DFT results

Crystal & Space group & System & Functional & Result \\
\hline
BaIrGa2 & P63/mmc & - & HSEsol & DOS near EF (about ±0.4 eV) 0.568 states/eV per atom \\
trigonal Zr5Sb3S & P-31m & neutral sulfur vacancy defect, 54-atom cell & OFR2 & DOS near EF (about ±0.4 eV) 0.558 states/eV per atom \\
TiAl3-type Pd3In & I4/mmm & iridium dopant on an indium site, 1 in 8 & r²SCAN & DOS near EF (about ±0.4 eV) 0.669 states/eV per atom \\
PdSe2 & Pa-3 & Zr substituting for Pd, 1 in 8 & r2SCAN+SOC & DOS near EF (about ±0.4 eV) 0.607 states/eV per atom \\
L12 VCo3 & - & cadmium dopant on a cobalt site, 1 in 24 & r²SCAN & DOS near EF (about ±0.4 eV) 0.818 states/eV per atom \\
tetragonal Mg5Rh4Bi & P4/mmm & nickel dopant on a rhodium site (14-fold site), 1 in 16 & r²SCAN & DOS near EF (about ±0.4 eV) 0.455 states/eV per atom \\
orthorhombic RuN2 & Pnnm & carbon dopant on a nitrogen site, 25% C & r²SCAN & DOS near EF (about ±0.4 eV) 0.397 states/eV per atom \\
monoclinic Hf2STe3 & Pm & antimony dopant on a tellurium site (site 2 of 3), 1 in 12 & rVV10 & DOS near EF (about ±0.4 eV) 0.293 states/eV per atom \\
orthorhombic FePt2Cu & Pmmm & - & GAM & DOS near EF (about ±0.4 eV) 0.750 states/eV per atom; largest local spin magnetic moment μ_spin 3.344 μB \\
monoclinic Rh2CuAl8 & C2/m & neutral copper antisite on the rhodium site, 33-atom cell & GGA-PBEsol & DOS near EF (about ±0.4 eV) 0.279 states/eV per atom \\
tetragonal LaRhPdGa2 & P4/nmm & - & GGA-PBEsol & DOS near EF (about ±0.4 eV) 0.549 states/eV per atom \\
EuMg2Sb2 & P-3m1 & Yb substituting for Eu, 1 in 6 & r²SCAN & DOS near EF (about ±0.4 eV) 1.322 states/eV per atom; spin polarization around the Fermi energy 62.00 %; total spin moment ms of the cell 35 μB; largest local spin magnetic moment μ_spin 6.930 μB \\